{"formula": "zinc-blende GeSi", "case": "interstitial Fe atom, an ordered alloy, charge 0, spin 1, about Td symmetry, nucleus: Si with 4 Ge at 2.40 to 2.42 Å and 1 Fe at 2.42 Å, 2.42 Å from the atom with the most spin, mean of 4 alike", "xc": "HSE06", "remark": "the isotropic part lacks core polarization", "²⁹Si a_iso [MHz]": 3.67, "²⁹Si anisotropic HFCC A_aniso (A∥ = A_iso + 2A_aniso) [MHz]": 1.91}
{"formula": "Co", "sg": "P63/mmc", "case": "free-standing 0.74 nm thick (11-20) film, 6 atomic layers", "xc": "PBEsol", "largest local magnetic moment on any atom [μ_B]": 1.86, "algebraically smallest magnetic moment on any atom (largest moment defined as positive) [μ_B]": 1.58, "net magnetic moment per 12-atom cell (sum of atomic moments) [μ_B]": 20.20}
{"formula": "amorphous In-Ga oxide (In:Ga = 1:1)", "case": "O atom (bonded to 2 In and 1 Ga; 3.56 Å from the defect) at an O vacancy (charge +2; the missing O was bonded to 2 In and 1 Ga; nearest metals In at 2.2 Å, In at 2.4 Å, Ga at 2.8 Å, Ga at 3.1 Å and Ga at 3.4 Å)", "xc": "LAK on r2SCAN geometries", "remark": "such values missed their lab check; a learned potential made the glass; includes a lasting rearrangement of the glass", "¹⁷O quadrupolar coupling constant C_Q [MHz]": 4.77}
{"formula": "non-crystalline HfO2 with 6.7 surface OH groups per square nanometer", "case": "reaction O-H* + HfCp(NMe2)3 → O-Hf(C5H5)(NMe2)2* + HNMe2 (HfCp(NMe2)3 = (cyclopentadienyl)tris(dimethylamido)hafnium) at a full inhibitor layer of pyrrole (bound by pyrrole + OH* → C4H4N* + H2O; 3.3 per nm²), 1.19 nm² periodic slab, gas held at 10 Pa", "xc": "transition-state theory on r2SCAN+rVV10", "remark": "not checked against measurements; a surface atom is drawn up, over an unknown barrier; one patch of a glass that a learned potential made; other bonds change too; with estimated vibrations", "common logarithm of the net per-site reaction rate in s⁻¹ at 150 °C, competition from other reactions ignored": -16.4, "common logarithm of the net per-site reaction rate in s⁻¹ at 250 °C, competition from other reactions ignored": -14.7, "common logarithm of the net per-site reaction rate in s⁻¹ at 350 °C, competition from other reactions ignored": -13.5}
{"formula": "an O vacancy with added N near the interface of amorphous Al2O3 on amorphous InGa3Zn2O8", "case": "1.1 Å into the amorphous InGa3Zn2O8 from interface 1", "xc": "HSE06", "remark": "one site in one model; a metastable level; the glass itself may hold the carrier; includes a wider rearrangement of the stack; an unsure charge correction; its depth differs with its charge; this method missed its lab check", "Et − Ev (+4/+3), a-InGa3Zn2O8 [eV]": 1.88}
{"formula": "AlN (aluminium nitride)", "case": "pair made of Ge substituting for Al and O substituting for N, ground-state configuration in each charge state", "xc": "HSE06", "remark": "not checked against measurements", "relaxation volume in charge state 0 [Å³]": 5.5, "dE_f/dε for biaxial strain in the (001) plane, tension positive, q = 0 [meV/%]": -120, "rate of change of the formation energy with uniaxial-stress tensile strain along [100], q = 0, lowest value over orientations [meV/%]": -72, "strain derivative of the defect formation energy for uniaxial stress along [100] (tensile strain positive), charge state 0, maximum over defect orientations [meV/%]": 17}
{"formula": "amorphous Si3N4 with 4.3 NH2 and 4.3 NH per nm², carrying the product of N-H* + Ru(EtCp)(dmpd) → N-Ru(EtCp)* + Hdmpd", "case": "reaction Ru(EtCp)* + H2 → RuH(EtCp)* + H* (with that H on an atom that held the fragment), 1.16 nm² periodic slab, gas held at 10 Pa", "xc": "transition-state theory on r2SCAN+rVV10", "remark": "not checked against measurements; a higher saddle may lie on the way; an unconfirmed saddle; from a constrained structure, not a true saddle; its edge-sharing tetrahedra may be unusually reactive; one patch of a glass that a learned potential made; the precursor's own reaction is doubtful; the reference surface relaxed to a lower form; the slab has a lower form", "log10 of the backward rate constant (s⁻¹) at 250 °C": 5.4}
{"formula": "amorphous SiO2 with one OH group per six Si atoms (Si36O75H6 model)", "case": "reaction Si-OH + HCl → Si-Cl + H2O of one molecule with one Si-OH bond, at the bond site of the lowest-energy saddle point identified", "xc": "r2SCAN on r2SCAN+rVV10 geometries", "remark": "barely checked against measurements; the glass is a bond-switching model; probably about 0.2 eV too low, to judge by coupled cluster on molecules", "E_act with respect to the molecule's most favorable state next to the bond [eV]": 0.92}
{"formula": "aqueous-phase Si–C scission by HF2⁻ in the Si(OH)3-CH2SiH3 cluster model of SiC or SiCO", "case": "1 further explicit water, etchant at 1 mol/L, associative path", "xc": "PBE0-D3(BJ)/SMD//B3LYP-D4", "remark": "this method missed its lab check; with so few waters the separated reactants lie too high, so the etchant seems too reactive", "free energy of the pre-reaction complex with respect to the isolated reactants at 25 °C [kJ/mol]": 6.1, "Gibbs free energy change at 25 °C from the separated reactants to transition state 1 (Si-F bond-forming step) [kJ/mol]": 60.5, "free energy of the adduct intermediate relative to the isolated reactants at 25 °C [kJ/mol]": 51.3, "G(TS2) − ΣG(isolated reactants) for Si–C bond breaking with H transfer at 25 °C [kJ/mol]": 137.8, "Gibbs free energy of the product complex relative to the separated reactants at 25 °C [kJ/mol]": -67.0}
{"formula": "VN (vanadium(III) nitride)", "sg": "P-6m2", "case": "vacancy-mediated Co diffusion, at a N lattice site with a paired N vacancy, rich limits bounded by the pure elements or by spontaneously forming vacancies, no competing compounds included", "xc": "PBEsol on r2SCAN geometries", "remark": "the same calculation in r2SCAN missed its lab check; an upper bound; a lower path may be missing; diffusion in real samples may be far faster", "Ea for diffusion, equilibrium cv, V-rich [eV]": 3.50, "Ea for diffusion, equilibrium cv, N-rich [eV]": 6.26}
{"formula": "reaction 2 NiCp2(g) + SiHCl3(g) + 3 H2(g) → Ni2Si(s) + 4 CpH(g) + 3 HCl(g)", "xc": "ωB97M-V with measured sublimation enthalpies and rev-vdW-DF2's formation energy of the solid", "remark": "this method missed its lab check", "ΔHr at 298 K [eV]": -0.90}
{"formula": "noncrystalline SiO2 surface with 4.1 OH per 100 Å²", "case": "etch step (*O)Si(OH)3 + H2O(g) + H2O(g) → *OH + H2O(g) + Si(OH)4(g) (H2O breaking the last Si-O back bond, with a second H2O as the proton's relay; once the site has reacted with 2 H2O), reacting Si initially has O nearest neighbors at 1.61, 1.61, 1.63 and 1.65 Å and loses its bond to the one at 1.63 Å, 1.45 nm² cell", "xc": "HSE06-D3(BJ)//r2SCAN+rVV10 with a ωB97M-V cluster correction", "remark": "r2SCAN+rVV10 missed its lab check on barriers; a higher saddle may lie on the way; one patch of a glass that a learned potential made; one site of one small amorphous model; the surface is metastable, as it has a lower form", "reaction barrier measured from the adsorbed initial state [eV]": 1.72, "energy of the transition state with respect to the infinitely separated reactants [eV]": 0.39, "backward barrier from the surface-bound products [eV]": 1.15, "overall energy barrier (largest increase from any state to a subsequent one, including desorption) [eV]": 2.06}
{"formula": "ZnTe", "sg": "F-43m", "case": "interstitial W", "xc": "DD-RSH-CAM", "remark": "a lower state may be missing; spin-orbit coupling matters here, and is left out; less sure for a partly filled d or f shell; this method missed its lab check", "ε(2+/3+) − Ev [eV]": 0.48, "Ec − ε(2+/3+) [eV]": 2.32, "ε(+/2+) − Ev [eV]": 1.08, "Ec − ε(+/2+) [eV]": 1.72, "ε(0/+) − Ev [eV]": 1.69, "Ec − ε(0/+) [eV]": 1.11}
{"formula": "Pca21-phase ZrO2 in which Si fills adjacent cation planes normal to b in turn, on 6.25% of the cation sites", "case": "supercell of Zr30Si2O64, σij = 0 for all components", "xc": "HSE06", "remark": "not checked against measurements", "theoretical energy gap (counting any defect levels) [eV]": 5.48}
{"formula": "CaPd2Si2 (calcium palladium silicide)", "sg": "I4/mmm", "case": "r2SCAN-relaxed structure", "xc": "PBEsol", "average Fermi velocity [×10⁵ m/s]": 6.11}
{"formula": "interstitial F in amorphous Ga-Zn oxide (Ga:Zn = 1:5)", "case": "charge -1, as a fluoride ion, with F bonded to Zn at 2.03 Å, Zn at 2.05 Å", "xc": "r2SCAN", "remark": "a learned potential made the glass", "highest harmonic wavenumber of the defect with the host atoms frozen [1/cm]": 352, "QTAIM charge of that F atom [e]": -0.80}
{"formula": "vacant S site in a free-standing single puckered layer of SnS", "xc": "rev-vdW-DF2", "remark": "such values missed their lab check", "ε(−/0) − Ev [eV]": 1.50, "Ec − ε(−/0) [eV]": 0.01, "CTL (0/-1) w.r.t. vacuum [eV]": -3.29}
{"formula": "the gas-phase dissociative ionization e⁻ + NbOBr → NbBr⁺ + O + 2 e⁻", "xc": "r2SCAN-D4//ωB97X-D3(BJ)", "remark": "not checked against measurements", "0 K thermochemical limit for the reaction [eV]": 14.75}
{"formula": "bare Rh(111)", "case": "aniline adsorbed, 0.99 nm² cell", "xc": "transition-state theory on r2SCAN+rVV10", "remark": "r2SCAN+rVV10's magnetism here may be an artefact", "Ea(molecular desorption, 250 °C) in the Arrhenius rate law [eV]": 3.23, "base-10 logarithm of the Arrhenius A factor for non-dissociative desorption in s⁻¹ at 250 °C": 19.8, "common logarithm of k_des in s⁻¹ for the molecularly adsorbed species leaving intact at 150 °C": -18.6, "common logarithm of k_des in s⁻¹ for the molecularly adsorbed species leaving intact at 250 °C": -11.2, "common logarithm of k_des in s⁻¹ for the molecularly adsorbed species leaving intact at 350 °C": -6.3, "common logarithm of k_des in s⁻¹ for the molecularly adsorbed species leaving intact at 450 °C": -2.7}
{"formula": "the aqueous cleavage of the Si-N bond of Si(OH)2-NH in the ring Si(OH)2NH(SiH2NH) (a cluster model of silicon nitride) by HF", "case": "3 further explicit waters, etchant at 1 mol/L, direct path with no adduct", "xc": "DLPNO-CCSD(T)/CBS//B3LYP-D4 plus ωB97M-V/SMD solvation", "remark": "this method missed its lab check", "free energy of the pre-reaction complex with respect to the isolated reactants at 25 °C [kJ/mol]": 15.9, "ΔG(separated reactants → TS, 25 °C) for concerted Si–F formation and Si–N cleavage [kJ/mol]": 28.6, "Gibbs free energy of the product complex relative to the separated reactants at 25 °C [kJ/mol]": -108.6}
{"formula": "SiF4 adsorbed on the Si-terminated TaSi2(10-12) surface", "xc": "optB88-vdW//rev-vdW-DF2", "remark": "the same calculation in rev-vdW-DF2 missed its lab check on binding energies", "adsorption Gibbs free energy ΔG_ads(T, p) at T = 200 °C and p = 10 Pa, harmonic approximation [eV]": 0.77, "adsorption Gibbs free energy ΔG_ads(T, p) at T = 300 °C and p = 10 Pa, harmonic approximation [eV]": 0.98, "adsorption Gibbs free energy ΔG_ads(T, p) at T = 400 °C and p = 10 Pa, harmonic approximation [eV]": 1.18}
{"formula": "InGaZnO4 (indium gallium zinc oxide)", "sg": "P2/m", "case": "pair made of Al substituting for Ga and an interstitial F atom, ordered-cation model, ground-state structure for each q", "xc": "DD-r2SCAN", "remark": "the supercell may bias an open shell's anisotropy; not checked against measurements", "minimum principal component of the elastic dipole tensor for q = 0 (positive = expansive) [eV]": 3.2, "P2 (q = 0), elastic dipole tensor eigenvalue with P1 ≤ P2 ≤ P3 (positive for expansion) [eV]": 11.2, "largest eigenvalue of the defect force-dipole tensor at charge 0 (positive when the defect expands the lattice) [eV]": 13.9}
{"formula": "(110)-oriented 180° domain boundary in polar orthorhombic Hf0.75Zr0.25O2, space group Pca2_1", "case": "with the tetragonal pattern kept and the polar layers shifted by half a cell, cations ordered with one Zr in each 12-atom cell", "xc": "LDA on r2SCAN+rVV10 geometries", "remark": "not checked against measurements; the cell's two walls differ", "wall energy [mJ/m²]": 443.4, "rigid-wall hopping barrier for one step, O staying in its cation tetrahedron [mJ/m²]": 36.7}
{"formula": "cubic boron monoarsenide", "case": "Zn substituting for B, defect charge -1, carrier-phonon scattering not included", "xc": "r2SCAN + T-matrix and Boltzmann transport", "remark": "this method missed its lab check on dopants that give free carriers", "critical defect concentration for a 10% drop in κL at 300 K [cm^-3]": 4.9e+17, "critical defect concentration for a 50% drop in κL at 300 K [cm^-3]": 5.5e+18}